First-principles data

gaseous AlCl2(OSiMe3), name: dichloro(trimethylsiloxo)aluminium by ωB97M-V//ωB97X-D3(BJ) -> Al 3s share of the extra electron's orbital in the relaxed anion 35 %, Al 3p share of the extra electron's orbital in the relaxed anion 35 %, Cl 3p share of the extra electron's orbital in the relaxed anion 16 %, share of the extra electron's orbital in the relaxed anion that lies outside the free atoms' occupied shells 7 %, root-mean-square radius of the extra electron's orbital in the relaxed anion 2.0 Å
gaseous AlFCl2, name: dichlorofluoroaluminium by ωB97M-V//ωB97X-D3(BJ) -> Al 3s share of the extra electron's orbital in the relaxed anion 41 %, Al 3p share of the extra electron's orbital in the relaxed anion 28 %, Cl 3p share of the extra electron's orbital in the relaxed anion 17 %, F 2p share of the extra electron's orbital in the relaxed anion 4 %, share of the extra electron's orbital in the relaxed anion that lies outside the free atoms' occupied shells 10 %, root-mean-square radius of the extra electron's orbital in the relaxed anion 2.0 Å
gaseous AlFCl, name: chlorofluoroaluminium by ωB97M-V//ωB97X-D3(BJ) -> Al 3s share of the extra electron's orbital in the relaxed anion 58 %, Al 3p share of the extra electron's orbital in the relaxed anion 17 %, Cl 3p share of the extra electron's orbital in the relaxed anion 13 %, F 2p share of the extra electron's orbital in the relaxed anion 5 %, share of the extra electron's orbital in the relaxed anion that lies outside the free atoms' occupied shells 7 %, root-mean-square radius of the extra electron's orbital in the relaxed anion 1.9 Å
gaseous AlCl2(OMe), name: dichloro(methoxo)aluminium by ωB97M-V//ωB97X-D3(BJ) -> Al 3s share of the extra electron's orbital in the relaxed anion 36 %, Al 3p share of the extra electron's orbital in the relaxed anion 35 %, Cl 3p share of the extra electron's orbital in the relaxed anion 17 %, share of the extra electron's orbital in the relaxed anion that lies outside the free atoms' occupied shells 8 %, root-mean-square radius of the extra electron's orbital in the relaxed anion 2.0 Å
gaseous AlI2, name: aluminium diiodide by ωB97M-V//ωB97X-D3(BJ) -> Al 3s share of the extra electron's orbital in the relaxed anion 42 %, I 5p share of the extra electron's orbital in the relaxed anion 37 %, Al 3p share of the extra electron's orbital in the relaxed anion 17 %, root-mean-square radius of the extra electron's orbital in the relaxed anion 2.4 Å
gaseous AlMe(NCO), name: (isocyanato)(methyl)aluminium by ωB97M-V//ωB97X-D3(BJ) -> Al 3s share of the extra electron's orbital in the relaxed anion 40 %, Al 3p share of the extra electron's orbital in the relaxed anion 31 %, C 2p share of the extra electron's orbital in the relaxed anion 13 %, share of the extra electron's orbital in the relaxed anion that lies outside the free atoms' occupied shells 7 %, root-mean-square radius of the extra electron's orbital in the relaxed anion 2.1 Å
gaseous AlClI, name: chloroiodoaluminium by ωB97M-V//ωB97X-D3(BJ) -> Al 3s share of the extra electron's orbital in the relaxed anion 46 %, I 5p share of the extra electron's orbital in the relaxed anion 22 %, Al 3p share of the extra electron's orbital in the relaxed anion 17 %, Cl 3p share of the extra electron's orbital in the relaxed anion 10 %, share of the extra electron's orbital in the relaxed anion that lies outside the free atoms' occupied shells 4 %, root-mean-square radius of the extra electron's orbital in the relaxed anion 2.3 Å
gaseous AlCl(NiPr2), name: chloro(diisopropylamido)aluminium by ωB97M-V//ωB97X-D3(BJ) -> Al 3s share of the extra electron's orbital in the relaxed anion 48 %, Al 3p share of the extra electron's orbital in the relaxed anion 29 %, Cl 3p share of the extra electron's orbital in the relaxed anion 10 %, share of the extra electron's orbital in the relaxed anion that lies outside the free atoms' occupied shells 4 %, root-mean-square radius of the extra electron's orbital in the relaxed anion 2.0 Å